Simulation summary

Q: What does r2SCAN meta-GGA give for an O atom (bonded to 1 In, 1 Ga and 1 Zn; 2.83 Å from the defect) (the lower in coupling of 2 such) at an O vacancy holding two H (charge 0; as two H on metals; the missing O was bonded to 3 In and 1 Ga; nearest metals Ga at 1.9 Å, In at 2.3 Å, In at 2.4 Å, In at 2.8 Å and In at 3.6 Å) in low-density a-InGaZnO4 (ρ = 5.53 g/cm³) (remark: such values missed their lab check; a learned potential made the glass; includes a lasting rearrangement of the glass; the sign means little, as η is near 1)?
A: The ¹⁷O quadrupole coupling C_Q (eQV_zz/h) is -4.83 MHz and the asymmetry parameter of the nuclear quadrupole interaction is 0.96.